Computed values

[rev-vdW-DF2] H2S adsorbed on bare Ti(0001), coverage 0.84 per nm², intact (remark: the program warned about an electronic state; at best metastable, as a reacted form is lower in r2SCAN+rVV10): shortest S(adsorbate)-Ti(surface) bond length = 2.48 angstrom
[LAK + Boltzmann transport with a constant relaxation time] B2 RuAl in Pm-3m, no. 221, r2SCAN structure (remark: the same calculation in r2SCAN missed its lab check on Hall coefficients for a constant mean free path): ordinary low-field Hall coefficient RH at 295 K (negative for electrons) = 1.15 ×10⁻¹⁰ m³/C
[r²SCAN + Landauer transport] the Σ41 (540)[001] symmetric tilt grain boundary in CsCl-type IrAl (remark: this method missed its lab check on pure metals' clean boundaries; a lower structure may exist; the boundary changed form in its last relaxation; may not be converged): RA product = 4.41 fΩ m², average probability of electron reflection = 57.8 %, G/A (Landauer) = 0.1308 ×10¹⁵ S/m²
[optB88-vdW//r²SCAN+rVV10] bare W(110), reaction MoF6 → MoF5* + F* at a full inhibitor layer of pyridine (bound by pyridine → C5H4N* + ½ H2; 4.7 per nm²), 1.48 nm² cell (remark: not checked against measurements; other bonds change too; the inhibitors move aside, over an unknown barrier): E(adsorbed products) − E(separated reactants) = -0.88 eV
[ωB97X-D3(BJ)] SiH2I2 + N2H4 → SiH2INHNH2 + HI protolysis transition state in the gas phase, singlet path: r_Si–I (breaking bond) = 3.80 angstrom, Mayer bond order of the breaking Si–I bond = 0.09, r_H–N (breaking bond) = 1.14 angstrom, Mayer bond order of the breaking H–N bond = 0.62, d(Si–N) of the forming bond = 1.82 angstrom, Mayer bond order (MBO) of the Si–N bond being formed = 0.91
[ωB97M-V/SMD//B3LYP-D4 with no outer waters] aqueous conversion of [WO2(O2)(OH)]⁻ (roughly trigonal bipyramidal, singlet, ligand bound by 2 O) to [WO(O2)(OH)3]⁻ (pentagonal pyramidal, singlet, ligand bound by 2 O), balanced by liquid water; ligand, in any protonation state: peroxide (remark: not checked against measurements): Gibbs energy change under standard-state conditions at 25 °C = 28.4 kJ/mol
[RPBE ΔSCF on r²SCAN+rVV10 geometries] gaseous tetraisopropoxohafnium (Hf(OiPr)4), O atom (bonded to C and Hf; one of 4 alike), isolated molecule (remark: its lab check passed, but lacked some of these elements): O 1s BE (vs. E_vac, one-point calibration to experiment) = 536.26 eV, EB(O 1s) − EB(O 1s of O bonded to 2 H in gas-phase H2O) = -3.64 eV
[LAK ΔSCF on r²SCAN geometries] amorphous In-Ga-Zn-O (In:Ga:Zn = 3:1:2), O atom (neighbours Ga at 1.93 Å (which has 5 O), In at 2.13 Å (6 O), In at 2.16 Å (6 O), Zn at 2.31 Å (5 O)), defect-free, quenched sample 1 (remark: not checked against measurements; a learned potential made the glass): ΔEB(O 1s) with respect to the pristine-film O average = 0.01 eV